Calculated properties

Ba2Ag2ZnO2Se2 [Cmce] / r2SCAN+rVV10 / elastic shear modulus: 34 GPa / Young's modulus E: 85 GPa
AgBr6KPd [R3] / r2SCAN+rVV10 / atomic volume: 27.3 Å³ per atom